DFT results

crystal & symmetry & system & functional & remark & ΔE_sub [eV] \\
\hline
TaTi₃C₄ (tantalum titanium carbide) & Pm3̄m & Ge on the C site (GeC) (next to 2 Ta and 4 Ti), sublattice concentration 1/16 & DFT-HSE06 & doubtful & 4.4 \\
intermetallic AgCuAl₆ & Fm3̄m & Mn on the Cu site (MnCu), sublattice concentration 1/4 & DFT (LDA) & doubtful: it includes the strain energy of another functional's geometry & 0.1 \\
PdTl2 & I4/mcm & Li substituting for Pd, 1 in 8 & DFT-HSE06 & - & 0.2 \\
SrAl₄O₇ (strontium aluminum oxide) & C2/c & Ta on the Al site (TaAl) (site 2 of 2), sublattice concentration 1/8 & DFT-PBEsol & - & 4.0 \\
HPb₂PF₁₀ & P1̄ & Ge on the Pb site (GePb), sublattice concentration 1/4 & MS0 & doubtful: it includes the strain energy of another functional's geometry & 1.0 \\
WAl4 & Cm & Ge substituting for Al (site 2 of 7), 1 in 24 & MACE-MPA-0 (machine-learned potential) & - & 0.7 \\
TiAl2 & Cmmm & V substituting for Al (site 1 of 3), 1 in 24 & DFT-PBEsol & - & 0.8 \\
Ba₆SSe₅ & C2/m & Cl on the Se site (ClSe) (site 2 of 3), sublattice concentration 1/20 & DFT-PBEsol & - & -0.3 \\
triclinic BiNbO₄ & - & Sb on the Bi site (SbBi) (6-fold site), sublattice concentration 1/4 & DFT-r2SCAN & - & 0.2 \\
Sc₇P₃ (scandium phosphide) & P6₃mc & Nb on the Sc site (NbSc) (site 1 of 3), sublattice concentration 1/28 & r2SCAN+SOC & - & 0.2 \\
Ta₄N₅ (tantalum nitride) & I4/m & Fe on the Ta site (FeTa), sublattice concentration 1/16 & DFT-r2SCAN & - & 2.3 \\
TaW₃S₇Te & P1 & Br on the S site (BrS) (site 3 of 7), sublattice concentration 1/14 & mBEEF & doubtful: it includes the strain energy of another functional's geometry & 0.3 \\